DFT results

orthorhombic Mo3VTe8 (Imm2) / r²SCAN+rVV10 / density of states within about 0.4 eV of the Fermi energy: 0.364 states/eV per atom
orthorhombic La4PtSe3 (Cmmm) / PET-OMAD-S (machine-learned potential) (remark: without LO-TO splitting) / highest Γ-point phonon frequency: 168 cm⁻¹
triclinic C6H14F2N2O10Sn2 (P-1) / sX-LDA / calculated minimum vertical band gap: 3.772 eV
CaAuGa (Pnma) / optPBE-vdW / calculated E_gap: 0.00 eV
trigonal AuCu3Sn4 (P-3m1), +1% [11-20] uniaxial strain / DFT-r2SCAN / density of states within about 0.2 eV of the Fermi energy: 0.312 states/eV per atom / E_strained − E_unstrained: 0.228 meV per atom / uniaxial stress σ (positive in tension): 0.553 GPa
tetragonal CsAgBr2Cl (I4/mmm) / DFT-r2SCAN / volume: 31.1 Å^3/atom
monoclinic Rb2PbHfSe4 (P2/m) / DFT-PBEsol / transverse wave speed cT in a polycrystalline solid: 1.916 km s⁻¹ / θD from elastic constants: 205.0 K
PdSe2 (Pnnm) / DFT-HSE06 / density of states within about 0.2 eV of the Fermi energy: 0.400 states/eV per atom
Ni8Ge (I4/mmm) / SevenNet-l3i5 (machine-learned potential) / volume: 11.1 Å^3/atom
orthorhombic NbMo3 (Immm) / PET-OMat-S (machine-learned potential) (remark: without LO-TO splitting) / highest Γ-point phonon frequency: 263 cm⁻¹
trigonal RbNiO6I (P312), at p = 6 GPa / DD-RSH-CAM / calculated minimum vertical band gap: 4.893 eV / median energy of optical transitions: 8.952 eV
tetragonal rutile tin dioxide / DFT-HSE06 / electron band mass: 0.23 m₀; vs measured: electron mass = 0.3 m_e (density-of-states)
monoclinic HfTi2Zn2Al2 (C2/m) / DFT-PBEsol / density of states within about 0.4 eV of the Fermi energy: 0.746 states/eV per atom / maximum phonon frequency at Γ (simulation cell): 316.5 cm⁻¹ / energy relative to the Cmmm ordering: 2.339 meV per atom
rhombohedral Nb2Cr3Mo (R-3m) / DFT-HSE06 / volume: 14.4 Å^3/atom
Si2H2Cl4 (P21/c), at 6 GPa / DFT (LDA) / volume: 16.1 Å^3/atom
monoclinic Cd2Al2SiGeO8F2 (C2) / DD-PBE0 / calculated minimum vertical band gap: 5.849 eV